## dissociation step *CH3NH → *CH3 + *NH on the (111) facet of Rh
r²SCAN+rVV10//rev-vdW-DF2 results
remark: the same calculation in rev-vdW-DF2 missed its lab check; the slab's lower magnetic state isn't used
forward activation barrier from the adsorbed reactant: 1.47 eV